single W dopant replacing a host atom 2.3 Å under the Pt(111) surface by BEEF-vdW on rescaled rev-vdW-DF2 geometries (remark: the same calculation in rev-vdW-DF2 missed its lab check on pure metals; reference state: run without spin, though it may be magnetic) -> impurity segregation energy, E(this site) − E(same site type 4.6 Å deep) -0.15 eV